First-principles data

4H-zinc sulphide, +1.5% biaxial strain parallel to (0001) by LDA → orientationally averaged effective hole mass (harmonic average) 0.374 m_e, strain energy E_s 4.427 meV per atom, ⟨σ_∥⟩ (tension positive) 2.474 GPa; vs measured: unstrained ZnS (phase not stated): hole mass 0.58 m_e
silicon dioxide in P6_222, +2% biaxial strain parallel to (11-20) by r2SCAN+D4 (remark: doubtful) → orientationally averaged effective hole mass (harmonic average) 2.603 m_e